Relaxed structures from a DFT study of Ta in place of Hf at the 180° domain wall on (100) in polar orthorhombic (Pca21) HfO2

They can include metastable forms and reference structures, such as a clean host or a free molecule. Learned potentials proposed many of the starting structures, and made any amorphous part.

The defect with the wall at one place (Hf63O128Ta, charge +1), relaxed in r2SCAN+rVV10:
192
Lattice="5.0433 5.0175 0 -5.0433 5.0175 0 -0.0796 -0.0986 41.7542" pbc="T T T"
Hf 0.08 4.913 0.174
Hf 0.08 9.931 0.174
O -2.816 5.762 0.607
O 2.227 5.762 0.607
O -1.257 3.393 1.253
O -1.257 8.411 1.253
O 1.262 3.578 1.361
O 1.262 8.596 1.361
O -0.494 0.775 1.943
O -0.494 5.793 1.943
Hf -2.423 4.872 2.438
Hf 2.62 4.873 2.438
Hf 0.052 2.55 2.78
Hf 0.052 7.567 2.779
O -3.101 6.609 3.243
O 1.943 6.609 3.242
O -1.186 3.927 3.851
O 3.857 3.927 3.851
O -3.714 3.911 3.979
O 1.329 3.911 3.979
O -0.609 1.57 4.53
O -0.609 6.588 4.53
Hf -2.454 2.546 5.039
Hf -2.454 7.564 5.039
Hf 0.071 4.873 5.387
Hf 0.071 9.891 5.387
O -3.13 5.851 5.887
O 1.913 5.85 5.886
O -1.194 3.502 6.447
O -1.194 8.519 6.447
O 1.328 3.504 6.596
O 1.328 8.521 6.596
O -0.608 0.833 7.153
O -0.608 5.85 7.153
Hf -2.453 4.876 7.651
Hf 2.59 4.876 7.651
Hf 0.069 2.547 7.997
Hf 0.069 7.564 7.997
O -3.127 6.591 8.507
O 1.916 6.591 8.507
O -1.195 3.916 9.06
O 3.849 3.916 9.061
O -3.717 3.923 9.202
O 1.326 3.923 9.202
O -0.597 1.581 9.789
O -0.597 6.598 9.789
Hf -2.454 2.549 10.262
Hf -2.454 7.566 10.262
Hf 0.074 4.872 10.605
Hf 0.074 9.89 10.605
O -3.101 5.826 11.102
O 1.942 5.827 11.102
O -1.205 3.528 11.681
O -1.205 8.546 11.681
O 1.316 3.48 11.789
O 1.316 8.498 11.789
O -0.508 0.788 12.458
O -0.508 5.806 12.458
Hf -2.463 4.89 12.864
Hf 2.58 4.89 12.864
Hf 0.09 2.568 13.196
Hf 0.09 7.585 13.196
O -2.83 6.731 13.606
O 2.213 6.732 13.605
O -3.823 4.131 14.348
O 1.22 4.131 14.347
O -1.303 3.796 14.351
O 3.741 3.796 14.352
O 0.228 1.719 15.095
O 0.228 6.737 15.096
Hf 2.341 2.572 15.466
Hf 2.341 7.59 15.466
Hf -0.14 4.893 15.797
Hf 4.903 4.892 15.797
O -2.096 5.816 16.248
O 2.947 5.816 16.247
O 1.125 3.491 16.904
O 1.125 8.508 16.908
O -1.399 3.531 17.02
O -1.4 8.55 17.023
O 0.496 0.812 17.601
O 0.496 5.831 17.602
Hf -2.677 4.884 18.057
Hf 2.366 4.885 18.056
Hf -0.146 2.557 18.398
Hf -0.146 7.578 18.402
O -2.001 6.6 18.922
O 3.041 6.601 18.92
O -3.925 3.929 19.5
O 1.119 3.925 19.488
O -1.406 3.926 19.637
O 3.639 3.924 19.648
O 0.529 1.583 20.198
O 0.532 6.606 20.198
Hf 2.374 2.552 20.67
Hf 2.376 7.569 20.667
Hf -0.139 4.883 21.002
Hf 4.904 4.88 21.019
O -1.979 5.869 21.561
O 3.062 5.865 21.556
O 1.121 3.522 22.089
O 1.13 8.533 22.12
O -1.396 3.517 22.248
O -1.401 8.539 22.279
O 0.554 0.848 22.809
O 0.537 5.854 22.804
Hf -2.652 4.902 23.287
Hf 2.369 4.894 23.285
Hf -0.146 2.558 23.602
Hf -0.124 7.572 23.633
O -1.973 6.615 24.18
O 3.059 6.604 24.151
O 1.139 3.859 24.709
O -3.935 3.959 24.749
O -1.396 3.92 24.858
O 3.691 3.961 24.921
O 0.519 1.478 25.435
O 0.583 6.571 25.389
Hf -2.637 2.534 25.901
Hf 2.418 2.554 25.932
Hf -0.126 4.872 26.251
Ta -0.107 9.897 26.262
O 3.174 5.834 26.738
O -1.946 5.865 26.78
O 1.103 8.577 27.249
O 1.131 3.485 27.313
O -1.36 8.547 27.449
O -1.406 3.501 27.466
O 0.513 0.801 27.962
O 0.615 5.878 27.972
Hf -2.644 4.871 28.541
Hf 2.406 4.867 28.548
Hf -0.134 2.546 28.882
Hf -0.13 7.54 28.885
O -1.964 6.585 29.357
O 3.08 6.579 29.363
O -3.912 3.898 29.892
O 1.132 3.917 29.914
O -1.387 3.906 30.067
O 3.654 3.902 30.074
O 0.569 1.543 30.581
O 0.553 6.572 30.606
Hf -2.653 2.54 31.157
Hf 2.392 2.544 31.161
Hf -0.132 4.873 31.504
Hf 4.91 4.874 31.496
O -1.969 5.847 31.976
O 3.075 5.848 31.977
O 1.125 3.495 32.527
O 1.125 8.518 32.52
O -1.396 3.502 32.685
O -1.395 8.522 32.688
O 0.552 0.839 33.219
O 0.554 5.854 33.225
Hf -2.656 4.869 33.77
Hf 2.389 4.868 33.773
Hf -0.14 2.537 34.115
Hf -0.14 7.554 34.114
O -1.977 6.582 34.595
O 3.067 6.581 34.596
O -3.922 3.911 35.141
O 1.122 3.912 35.144
O -1.399 3.912 35.3
O 3.645 3.911 35.301
O 0.543 1.559 35.85
O 0.541 6.578 35.851
Hf -2.663 2.545 36.381
Hf 2.381 2.544 36.382
Hf -0.141 4.873 36.73
Hf 4.902 4.873 36.73
O -1.986 5.845 37.214
O 3.058 5.845 37.214
O 1.119 3.503 37.764
O 1.119 8.522 37.764
O -1.408 3.491 37.896
O -1.408 8.509 37.897
O 0.505 0.81 38.499
O 0.505 5.827 38.499
Hf -2.646 4.865 38.99
Hf 2.397 4.864 38.991
Hf -0.175 2.543 39.331
Hf -0.175 7.56 39.331
O -2.107 6.644 39.801
O 2.936 6.645 39.801
O -3.856 3.834 40.386
O 1.188 3.834 40.386
O -1.335 4.026 40.492
O 3.708 4.026 40.492
O 0.21 1.649 41.138
O 0.211 6.666 41.138
Hf -2.675 2.499 41.596
Hf 2.368 2.499 41.596

The defect with the wall at one place (Hf63O128Ta, charge +1), relaxed in r2SCAN+rVV10:
192
Lattice="5.0433 5.0175 0 -5.0433 5.0175 0 -0.0796 -0.0986 41.7542" pbc="T T T"
Hf -4.941 4.931 0.159
Hf 0.102 4.931 0.159
O -2.784 5.781 0.615
O 2.259 5.781 0.615
O -1.237 3.404 1.261
O -1.237 8.422 1.262
O 1.284 3.596 1.368
O 1.284 8.614 1.368
O -0.465 0.786 1.953
O -0.465 5.804 1.952
Hf -2.396 4.887 2.424
Hf 2.647 4.887 2.424
Hf 0.075 2.565 2.764
Hf 0.075 7.583 2.764
O -3.076 6.621 3.255
O 1.967 6.621 3.254
O -1.162 3.939 3.857
O 3.881 3.939 3.858
O -3.689 3.925 3.989
O 1.354 3.926 3.989
O -0.584 1.585 4.54
O -0.584 6.603 4.54
Hf -2.429 2.557 5.025
Hf -2.429 7.575 5.025
Hf 0.093 4.886 5.373
Hf 0.094 9.903 5.373
O -3.111 5.869 5.902
O 1.933 5.87 5.903
O -1.17 3.518 6.452
O -1.17 8.535 6.455
O 1.353 3.518 6.608
O 1.353 8.536 6.612
O -0.591 0.846 7.158
O -0.59 5.866 7.159
Hf -2.428 4.893 7.64
Hf 2.615 4.892 7.64
Hf 0.088 2.559 7.981
Hf 0.088 7.58 7.984
O -3.117 6.593 8.528
O 1.924 6.592 8.53
O -1.172 3.925 9.061
O 3.871 3.929 9.073
O -3.693 3.929 9.234
O 1.352 3.931 9.223
O -0.594 1.581 9.777
O -0.598 6.604 9.777
Hf -2.432 2.555 10.256
Hf -2.434 7.573 10.253
Hf 0.086 4.888 10.585
Hf 0.085 9.903 10.603
O -3.122 5.872 11.148
O 1.919 5.876 11.153
O -1.173 3.53 11.671
O -1.182 8.54 11.702
O 1.343 3.522 11.834
O 1.348 8.544 11.865
O -0.611 0.856 12.392
O -0.594 5.861 12.388
Hf -2.424 4.899 12.871
Hf 2.598 4.907 12.874
Hf 0.093 2.563 13.188
Hf 0.071 7.575 13.217
O -3.114 6.609 13.738
O 1.918 6.619 13.767
O -1.192 3.862 14.293
O 3.883 3.962 14.334
O 1.342 3.925 14.444
O -3.744 3.967 14.507
O -0.573 1.482 15.022
O -0.636 6.574 14.975
Hf -2.471 2.558 15.518
Hf -2.46 7.555 15.487
Hf 0.073 4.877 15.837
Ta 0.054 9.9 15.848
O -3.226 5.839 16.325
O 1.892 5.87 16.366
O -1.157 8.582 16.835
O -1.185 3.49 16.899
O 1.307 8.551 17.034
O 1.353 3.506 17.051
O -0.564 0.805 17.55
O -0.665 5.882 17.561
Hf -2.459 4.873 18.134
Hf 2.591 4.875 18.126
Hf 0.082 2.551 18.469
Hf 0.079 7.545 18.472
O -3.128 6.587 18.948
O 1.916 6.592 18.941
O -1.183 3.922 19.501
O 3.86 3.903 19.478
O 1.335 3.914 19.649
O -3.706 3.91 19.656
O -0.613 1.552 20.175
O -0.597 6.58 20.199
Hf -2.444 2.55 20.745
Hf -2.442 7.564 20.741
Hf -4.957 4.878 21.083
Hf 0.084 4.877 21.09
O -3.115 5.846 21.557
O 1.93 5.845 21.556
O -1.176 3.5 22.114
O -1.176 8.523 22.107
O 1.344 3.502 22.259
O 1.343 8.522 22.262
O -0.581 0.831 22.828
O -0.583 5.846 22.834
Hf -2.437 4.87 23.356
Hf 2.608 4.871 23.352
Hf 0.096 2.544 23.699
Hf 0.096 7.562 23.698
O -3.078 6.616 24.153
O 1.966 6.616 24.152
O -1.181 3.898 24.733
O 3.862 3.897 24.729
O -3.706 3.938 24.849
O 1.338 3.94 24.847
O -0.485 1.613 25.505
O -0.484 6.632 25.506
Hf -2.441 2.537 25.958
Hf -2.44 7.555 25.957
Hf -4.921 4.857 26.289
Hf 0.123 4.857 26.288
O -2.808 5.711 26.658
O 2.234 5.71 26.658
O 1.244 3.299 27.406
O -1.277 3.633 27.401
O 1.244 8.317 27.407
O -1.277 8.652 27.401
O 0.25 0.699 28.148
O 0.25 5.716 28.148
Hf -2.669 4.862 28.559
Hf 2.375 4.862 28.559
Hf -0.116 2.54 28.891
Hf -0.116 7.557 28.891
O -2.071 6.642 29.295
O 2.972 6.642 29.295
O 1.149 3.95 29.965
O -3.894 3.95 29.965
O -1.374 3.902 30.072
O 3.669 3.902 30.072
O 0.523 1.604 30.651
O 0.523 6.622 30.651
Hf -2.652 2.558 31.15
Hf 2.391 2.558 31.15
Hf -0.124 4.881 31.493
Hf 4.92 4.882 31.493
O -1.981 5.849 31.964
O 3.062 5.85 31.964
O 1.14 3.508 32.551
O 1.14 8.525 32.551
O -1.383 3.515 32.693
O -1.383 8.533 32.693
O 0.55 0.839 33.246
O 0.55 5.857 33.246
Hf -2.646 4.884 33.758
Hf 2.397 4.884 33.758
Hf -0.124 2.554 34.104
Hf -0.124 7.572 34.103
O -1.969 6.598 34.6
O 3.075 6.598 34.6
O -3.904 3.927 35.157
O 1.139 3.927 35.157
O -1.383 3.929 35.306
O 3.66 3.928 35.307
O 0.554 1.58 35.867
O 0.554 6.598 35.867
Hf -2.647 2.557 36.368
Hf 2.397 2.557 36.368
Hf -0.122 4.885 36.716
Hf 4.921 4.884 36.716
O -1.967 5.86 37.222
O 3.076 5.86 37.222
O 1.139 3.519 37.775
O 1.138 8.537 37.775
O -1.389 3.503 37.902
O -1.389 8.521 37.902
O 0.526 0.821 38.511
O 0.526 5.839 38.511
Hf -2.627 4.881 38.975
Hf 2.417 4.881 38.975
Hf -0.152 2.558 39.317
Hf -0.152 7.575 39.317
O -2.081 6.655 39.81
O 2.963 6.655 39.81
O -3.836 3.852 40.393
O 1.207 3.852 40.393
O -1.317 4.037 40.501
O 3.726 4.038 40.501
O 0.242 1.668 41.146
O 0.242 6.685 41.146
Hf -2.653 2.516 41.581
Hf 2.39 2.516 41.581

The defect with the wall at one place (Hf63O128Ta, charge +1), relaxed in r2SCAN+rVV10:
192
Lattice="5.0433 5.0175 0 -5.0433 5.0175 0 -0.0796 -0.0986 41.7542" pbc="T T T"
Hf 0.079 4.918 0.167
Hf 0.079 9.935 0.167
O -2.811 5.767 0.612
O 2.232 5.767 0.612
O -1.259 3.394 1.258
O -1.258 8.412 1.258
O 1.261 3.582 1.365
O 1.261 8.6 1.365
O -0.491 0.776 1.948
O -0.491 5.793 1.949
Hf -2.422 4.875 2.432
Hf 2.622 4.876 2.432
Hf 0.052 2.553 2.773
Hf 0.051 7.571 2.772
O -3.1 6.611 3.249
O 1.944 6.611 3.248
O -1.186 3.928 3.855
O 3.857 3.928 3.855
O -3.714 3.914 3.983
O 1.329 3.915 3.983
O -0.607 1.574 4.537
O -0.607 6.591 4.537
Hf -2.453 2.547 5.032
Hf -2.453 7.565 5.032
Hf 0.071 4.875 5.38
Hf 0.071 9.892 5.381
O -3.13 5.854 5.893
O 1.913 5.854 5.893
O -1.194 3.506 6.451
O -1.194 8.523 6.451
O 1.328 3.505 6.6
O 1.328 8.522 6.6
O -0.607 0.834 7.16
O -0.607 5.852 7.16
Hf -2.453 4.88 7.644
Hf 2.591 4.88 7.644
Hf 0.069 2.55 7.99
Hf 0.069 7.567 7.99
O -3.128 6.593 8.514
O 1.916 6.593 8.514
O -1.195 3.917 9.065
O 3.849 3.917 9.065
O -3.717 3.926 9.206
O 1.326 3.927 9.206
O -0.597 1.584 9.796
O -0.596 6.601 9.796
Hf -2.454 2.55 10.256
Hf -2.454 7.568 10.255
Hf 0.073 4.873 10.599
Hf 0.074 9.89 10.599
O -3.102 5.83 11.109
O 1.94 5.83 11.109
O -1.205 3.531 11.686
O -1.204 8.548 11.687
O 1.316 3.481 11.791
O 1.316 8.5 11.794
O -0.508 0.788 12.464
O -0.509 5.808 12.468
Hf -2.464 4.893 12.859
Hf 2.581 4.892 12.857
Hf 0.087 2.569 13.19
Hf 0.089 7.589 13.192
O -2.831 6.732 13.614
O 2.215 6.734 13.611
O 1.221 4.133 14.345
O -1.303 3.799 14.354
O 3.741 3.799 14.362
O -3.822 4.134 14.359
O 0.223 1.721 15.1
O 0.233 6.747 15.104
Hf 2.342 2.578 15.462
Hf 2.341 7.593 15.462
Hf -0.137 4.897 15.783
Hf 4.904 4.895 15.799
O -2.092 5.825 16.259
O 2.944 5.817 16.253
O 1.125 3.499 16.896
O 1.135 8.511 16.93
O -1.393 3.539 17.016
O -1.397 8.562 17.046
O 0.51 0.822 17.604
O 0.491 5.825 17.602
Hf -2.665 4.902 18.057
Hf 2.356 4.891 18.056
Hf -0.153 2.563 18.373
Hf -0.132 7.575 18.405
O -1.998 6.629 18.926
O 3.035 6.616 18.896
O 1.134 3.866 19.49
O -3.939 3.967 19.531
O -1.401 3.92 19.627
O 3.687 3.961 19.689
O 0.506 1.486 20.209
O 0.568 6.58 20.165
Hf 2.412 2.556 20.701
Hf 2.4 7.554 20.669
Hf -0.128 4.873 21.021
Ta -0.109 9.898 21.032
O 3.165 5.835 21.501
O -1.955 5.865 21.542
O 1.102 8.576 22.023
O 1.13 3.484 22.086
O -1.408 3.504 22.234
O -1.362 8.549 22.217
O 0.508 0.8 22.732
O 0.61 5.877 22.743
Hf -2.646 4.872 23.31
Hf 2.404 4.869 23.317
Hf -0.135 2.548 23.652
Hf -0.13 7.543 23.653
O -1.966 6.586 24.124
O 3.078 6.581 24.131
O -3.913 3.901 24.662
O 1.131 3.92 24.684
O -1.388 3.908 24.836
O 3.653 3.903 24.843
O 0.569 1.545 25.35
O 0.553 6.574 25.375
Hf -2.654 2.541 25.926
Hf 2.391 2.545 25.929
Hf -0.132 4.874 26.272
Hf 4.909 4.875 26.265
O -1.968 5.85 26.745
O 3.077 5.85 26.746
O 1.125 3.495 27.296
O 1.125 8.519 27.289
O -1.396 3.505 27.456
O -1.395 8.525 27.459
O 0.555 0.841 27.985
O 0.557 5.856 27.991
Hf -2.657 4.871 28.539
Hf 2.389 4.87 28.543
Hf -0.137 2.538 28.883
Hf -0.137 7.554 28.882
O -1.971 6.58 29.366
O 3.073 6.579 29.367
O -3.921 3.913 29.909
O 1.123 3.913 29.912
O -1.398 3.908 30.075
O 3.645 3.907 30.077
O 0.552 1.557 30.609
O 0.551 6.576 30.61
Hf -2.659 2.543 31.154
Hf 2.384 2.542 31.155
Hf -0.14 4.875 31.496
Hf 4.904 4.876 31.496
O -1.975 5.851 31.985
O 3.069 5.851 31.985
O 1.12 3.502 32.53
O 1.12 8.52 32.529
O -1.401 3.505 32.692
O -1.401 8.522 32.693
O 0.546 0.838 33.232
O 0.546 5.855 33.232
Hf -2.661 4.872 33.767
Hf 2.382 4.872 33.767
Hf -0.144 2.54 34.109
Hf -0.144 7.557 34.109
O -1.981 6.583 34.603
O 3.063 6.583 34.603
O -3.925 3.912 35.148
O 1.118 3.912 35.148
O -1.402 3.915 35.306
O 3.641 3.915 35.306
O 0.538 1.563 35.858
O 0.538 6.581 35.859
Hf -2.666 2.546 36.376
Hf 2.377 2.546 36.376
Hf -0.143 4.874 36.724
Hf 4.9 4.874 36.724
O -1.987 5.848 37.221
O 3.056 5.848 37.221
O 1.117 3.507 37.769
O 1.116 8.525 37.769
O -1.411 3.493 37.901
O -1.41 8.51 37.901
O 0.504 0.811 38.505
O 0.504 5.829 38.506
Hf -2.648 4.868 38.984
Hf 2.395 4.868 38.984
Hf -0.175 2.545 39.325
Hf -0.176 7.563 39.325
O -2.106 6.645 39.807
O 2.938 6.645 39.807
O -3.858 3.838 40.39
O 1.185 3.838 40.39
O -1.338 4.027 40.498
O 3.705 4.027 40.498
O 0.215 1.653 41.143
O 0.215 6.671 41.143
Hf -2.676 2.503 41.589
Hf 2.367 2.503 41.59

The defect with the wall at one place (Hf63O128Ta, charge +1), relaxed in r2SCAN+rVV10:
192
Lattice="5.0433 5.0175 0 -5.0433 5.0175 0 -0.0796 -0.0986 41.7542" pbc="T T T"
Hf 0.08 4.92 0.167
Hf 0.08 9.937 0.167
O -2.81 5.77 0.612
O 2.233 5.77 0.612
O -1.257 3.397 1.258
O -1.257 8.415 1.258
O 1.263 3.586 1.365
O 1.263 8.603 1.365
O -0.489 0.779 1.949
O -0.489 5.796 1.949
Hf -2.42 4.879 2.432
Hf 2.623 4.879 2.432
Hf 0.053 2.556 2.773
Hf 0.053 7.574 2.773
O -3.098 6.614 3.25
O 1.945 6.614 3.249
O -1.184 3.932 3.855
O 3.859 3.932 3.855
O -3.711 3.918 3.985
O 1.332 3.918 3.985
O -0.607 1.577 4.536
O -0.606 6.595 4.536
Hf -2.451 2.552 5.033
Hf -2.451 7.569 5.033
Hf 0.072 4.879 5.381
Hf 0.073 9.897 5.381
O -3.13 5.861 5.896
O 1.913 5.861 5.896
O -1.191 3.511 6.451
O -1.191 8.528 6.451
O 1.331 3.512 6.605
O 1.331 8.529 6.605
O -0.61 0.841 7.154
O -0.61 5.859 7.155
Hf -2.45 4.885 7.646
Hf 2.594 4.885 7.646
Hf 0.069 2.554 7.99
Hf 0.069 7.572 7.991
O -3.134 6.592 8.52
O 1.91 6.593 8.52
O -1.192 3.923 9.064
O 3.851 3.923 9.065
O -3.714 3.928 9.219
O 1.329 3.929 9.218
O -0.609 1.579 9.778
O -0.609 6.597 9.778
Hf -2.452 2.553 10.258
Hf -2.453 7.571 10.258
Hf 0.071 4.882 10.603
Hf 0.071 9.9 10.603
O -3.128 5.86 11.137
O 1.913 5.859 11.135
O -1.193 3.52 11.682
O -1.193 8.537 11.683
O 1.328 3.505 11.823
O 1.329 8.527 11.826
O -0.594 0.833 12.415
O -0.596 5.852 12.418
Hf -2.452 4.886 12.869
Hf 2.59 4.886 12.868
Hf 0.074 2.562 13.213
Hf 0.076 7.581 13.212
O -3.103 6.622 13.735
O 1.945 6.625 13.725
O -1.204 3.901 14.304
O 3.841 3.909 14.309
O -3.724 3.954 14.417
O 1.315 3.957 14.404
O -0.513 1.623 15.088
O -0.496 6.66 15.085
Hf -2.465 2.539 15.475
Hf -2.456 7.568 15.47
Hf -4.948 4.865 15.808
Hf 0.079 4.867 15.796
O -2.79 5.72 16.23
O 2.195 5.72 16.232
O 1.219 3.304 16.952
O -1.299 3.627 16.971
O 1.228 8.325 16.989
O -1.302 8.674 16.991
O 0.266 0.706 17.709
O 0.21 5.704 17.717
Hf -2.692 4.879 18.082
Hf 2.323 4.86 18.076
Hf -0.143 2.541 18.385
Hf -0.131 7.553 18.413
O 2.95 6.634 18.843
O -2.095 6.665 18.873
O 1.133 3.884 19.52
O -1.399 3.888 19.627
O -3.933 3.982 19.561
O 3.691 3.934 19.687
O 0.475 1.502 20.231
O 0.536 6.598 20.186
Hf 2.402 2.553 20.703
Hf 2.389 7.546 20.669
Hf -0.136 4.863 21.022
Ta -0.115 9.889 21.034
O 3.145 5.82 21.483
O -1.973 5.85 21.522
O 1.099 8.564 22.034
O 1.127 3.474 22.096
O -1.412 3.499 22.235
O -1.366 8.546 22.218
O 0.495 0.788 22.736
O 0.596 5.865 22.747
Hf -2.652 4.865 23.309
Hf 2.397 4.863 23.317
Hf -0.139 2.543 23.653
Hf -0.132 7.539 23.654
O -1.974 6.583 24.116
O 3.069 6.577 24.125
O -3.915 3.898 24.666
O 1.128 3.916 24.688
O -1.391 3.903 24.836
O 3.65 3.898 24.842
O 0.563 1.542 25.351
O 0.547 6.571 25.376
Hf -2.657 2.537 25.926
Hf 2.388 2.54 25.928
Hf -0.135 4.87 26.273
Hf 4.907 4.87 26.265
O -1.972 5.845 26.743
O 3.073 5.846 26.745
O 1.123 3.491 27.297
O 1.123 8.514 27.291
O -1.398 3.501 27.456
O -1.397 8.52 27.459
O 0.551 0.836 27.985
O 0.554 5.851 27.992
Hf -2.659 4.868 28.539
Hf 2.387 4.866 28.542
Hf -0.139 2.534 28.883
Hf -0.139 7.551 28.882
O -1.974 6.577 29.365
O 3.07 6.576 29.367
O -3.923 3.91 29.91
O 1.121 3.91 29.913
O -1.4 3.905 30.075
O 3.644 3.904 30.077
O 0.55 1.554 30.609
O 0.549 6.574 30.611
Hf -2.661 2.541 31.154
Hf 2.383 2.54 31.155
Hf -0.141 4.873 31.496
Hf 4.902 4.873 31.496
O -1.976 5.849 31.985
O 3.067 5.849 31.985
O 1.119 3.5 32.531
O 1.119 8.518 32.53
O -1.402 3.503 32.693
O -1.402 8.52 32.693
O 0.545 0.836 33.232
O 0.545 5.854 33.232
Hf -2.662 4.871 33.767
Hf 2.381 4.871 33.767
Hf -0.144 2.539 34.109
Hf -0.144 7.556 34.109
O -1.982 6.583 34.603
O 3.062 6.583 34.603
O -3.926 3.912 35.148
O 1.117 3.912 35.149
O -1.403 3.915 35.306
O 3.64 3.914 35.306
O 0.538 1.563 35.859
O 0.538 6.581 35.859
Hf -2.667 2.546 36.376
Hf 2.377 2.546 36.376
Hf -0.144 4.874 36.724
Hf 4.9 4.874 36.724
O -1.987 5.848 37.221
O 3.056 5.848 37.221
O 1.117 3.508 37.77
O 1.117 8.526 37.77
O -1.41 3.493 37.901
O -1.41 8.511 37.901
O 0.504 0.812 38.506
O 0.504 5.829 38.506
Hf -2.648 4.869 38.984
Hf 2.396 4.869 38.984
Hf -0.175 2.546 39.325
Hf -0.175 7.564 39.325
O -2.105 6.647 39.807
O 2.938 6.647 39.807
O -3.857 3.84 40.391
O 1.186 3.84 40.391
O -1.337 4.029 40.498
O 3.706 4.028 40.498
O 0.215 1.655 41.144
O 0.215 6.673 41.144
Hf -2.675 2.506 41.59
Hf 2.369 2.506 41.59

The defect with the wall at one place (Hf63O128Ta, charge +1), relaxed in r2SCAN+rVV10:
192
Lattice="5.0433 5.0175 0 -5.0433 5.0175 0 -0.0796 -0.0986 41.7542" pbc="T T T"
Hf 0.083 4.919 0.167
Hf 0.083 9.937 0.168
O -2.808 5.769 0.613
O 2.236 5.769 0.613
O -1.254 3.396 1.258
O -1.254 8.413 1.258
O 1.266 3.585 1.366
O 1.266 8.602 1.366
O -0.486 0.778 1.949
O -0.486 5.795 1.949
Hf -2.417 4.877 2.433
Hf 2.627 4.878 2.433
Hf 0.056 2.555 2.773
Hf 0.056 7.572 2.773
O -3.096 6.612 3.25
O 1.948 6.612 3.25
O -1.181 3.93 3.855
O 3.862 3.93 3.855
O -3.708 3.916 3.986
O 1.335 3.916 3.986
O -0.604 1.575 4.536
O -0.604 6.593 4.536
Hf -2.448 2.549 5.034
Hf -2.448 7.567 5.034
Hf 0.075 4.877 5.381
Hf 0.076 9.895 5.381
O -3.128 5.859 5.897
O 1.915 5.859 5.897
O -1.188 3.508 6.451
O -1.188 8.525 6.451
O 1.335 3.51 6.607
O 1.335 8.528 6.607
O -0.609 0.839 7.154
O -0.609 5.857 7.154
Hf -2.446 4.883 7.648
Hf 2.597 4.883 7.648
Hf 0.071 2.551 7.991
Hf 0.072 7.568 7.991
O -3.134 6.587 8.523
O 1.909 6.587 8.523
O -1.189 3.919 9.065
O 3.854 3.919 9.065
O -3.71 3.922 9.225
O 1.333 3.923 9.224
O -0.612 1.573 9.773
O -0.612 6.591 9.774
Hf -2.449 2.548 10.261
Hf -2.449 7.566 10.261
Hf 0.071 4.88 10.604
Hf 0.071 9.897 10.604
O -3.135 5.862 11.144
O 1.908 5.863 11.143
O -1.191 3.515 11.682
O -1.19 8.533 11.683
O 1.332 3.507 11.838
O 1.331 8.525 11.84
O -0.609 0.84 12.397
O -0.609 5.858 12.4
Hf -2.451 4.885 12.873
Hf 2.592 4.885 12.872
Hf 0.071 2.553 13.216
Hf 0.072 7.573 13.219
O -3.13 6.592 13.761
O 1.914 6.595 13.759
O -1.192 3.918 14.3
O 3.852 3.919 14.305
O 1.33 3.931 14.44
O -3.714 3.93 14.451
O -0.597 1.587 15.033
O -0.597 6.607 15.037
Hf -2.451 2.553 15.488
Hf -2.451 7.572 15.483
Hf -4.97 4.877 15.835
Hf 0.073 4.875 15.818
O -3.105 5.84 16.362
O 1.935 5.837 16.35
O -1.199 3.534 16.922
O -1.206 8.553 16.935
O 1.318 3.49 17.022
O 1.32 8.515 17.049
O -0.527 0.808 17.693
O -0.514 5.8 17.698
Hf -2.452 4.904 18.098
Hf 2.575 4.904 18.091
Hf 0.099 2.579 18.405
Hf 0.084 7.576 18.42
O 2.163 6.737 18.843
O -2.797 6.755 18.854
O -1.31 3.743 19.584
O 3.78 3.858 19.623
O 1.221 4.101 19.589
O -3.845 4.172 19.632
O 0.227 1.596 20.303
O 0.194 6.735 20.317
Hf 2.404 2.582 20.716
Hf 2.329 7.563 20.707
Hf -0.145 4.877 21.037
Ta 4.926 4.897 21.041
O 3.038 5.786 21.425
O -2.083 5.809 21.473
O 1.136 3.446 22.121
O 1.102 8.546 22.08
O -1.405 3.52 22.232
O -1.355 8.578 22.211
O 0.453 0.772 22.75
O 0.564 5.841 22.768
Hf -2.662 4.866 23.31
Hf 2.387 4.864 23.316
Hf -0.143 2.553 23.655
Hf -0.135 7.55 23.655
O -1.991 6.599 24.092
O 3.049 6.591 24.104
O -3.919 3.91 24.681
O 1.125 3.925 24.698
O -1.395 3.907 24.834
O 3.647 3.901 24.839
O 0.553 1.55 25.352
O 0.537 6.581 25.378
Hf -2.662 2.542 25.924
Hf 2.383 2.545 25.925
Hf -0.136 4.873 26.272
Hf 4.905 4.872 26.266
O -1.979 5.847 26.735
O 3.066 5.847 26.737
O 1.122 3.492 27.298
O 1.122 8.514 27.295
O -1.399 3.505 27.454
O -1.399 8.523 27.456
O 0.548 0.838 27.985
O 0.55 5.852 27.992
Hf -2.66 4.87 28.537
Hf 2.385 4.869 28.54
Hf -0.14 2.538 28.882
Hf -0.14 7.555 28.881
O -1.976 6.58 29.362
O 3.068 6.579 29.363
O -3.923 3.914 29.91
O 1.121 3.914 29.912
O -1.4 3.908 30.073
O 3.644 3.907 30.075
O 0.549 1.558 30.608
O 0.548 6.577 30.61
Hf -2.661 2.543 31.153
Hf 2.383 2.543 31.153
Hf -0.141 4.875 31.495
Hf 4.902 4.875 31.495
O -1.976 5.851 31.983
O 3.067 5.851 31.983
O 1.12 3.502 32.529
O 1.12 8.52 32.529
O -1.401 3.505 32.691
O -1.401 8.522 32.691
O 0.545 0.838 33.231
O 0.545 5.855 33.231
Hf -2.661 4.873 33.766
Hf 2.382 4.873 33.766
Hf -0.143 2.541 34.108
Hf -0.143 7.558 34.108
O -1.98 6.584 34.602
O 3.063 6.584 34.602
O -3.924 3.913 35.148
O 1.119 3.913 35.148
O -1.402 3.916 35.305
O 3.642 3.916 35.305
O 0.539 1.564 35.858
O 0.539 6.582 35.858
Hf -2.665 2.547 36.376
Hf 2.378 2.547 36.376
Hf -0.142 4.875 36.723
Hf 4.902 4.875 36.723
O -1.985 5.849 37.22
O 3.058 5.849 37.22
O 1.119 3.508 37.769
O 1.119 8.526 37.769
O -1.408 3.494 37.901
O -1.408 8.511 37.901
O 0.507 0.812 38.505
O 0.507 5.83 38.505
Hf -2.645 4.869 38.984
Hf 2.398 4.869 38.984
Hf -0.173 2.546 39.325
Hf -0.172 7.564 39.325
O -2.103 6.646 39.807
O 2.94 6.647 39.807
O -3.854 3.839 40.39
O 1.189 3.839 40.39
O -1.335 4.028 40.498
O 3.709 4.028 40.498
O 0.218 1.655 41.143
O 0.218 6.672 41.143
Hf -2.672 2.505 41.59
Hf 2.371 2.505 41.59
